Calculated properties

r2SCAN+SOC predicts that Ra₂Cu₂O₃ [C2/m] has a r²SCAN bandgap including SOC of 1.77 eV.
DFT (r2SCAN) predicts that Co4N [Pm-3m] has a Re εr at 633 nm wavelength of -3.4 and an imaginary part of the dielectric constant at a wavelength of 633 nm of 20.
DFT (r2SCAN) predicts that RaSi₆ON₈ [Imm2] has an enthalpy of formation of -1.53 eV atom⁻¹.
r2SCAN+rVV10 gives Rb₆OTe₂ [P3̄m1] an E_hull of 0.0 meV/atom, an E_coh of 2.64 eV atom⁻¹, a mass density of 4.00 g/cm3 and a formation energy E_f calculated with spin–orbit coupling (SOC) of -1.212 eV atom⁻¹.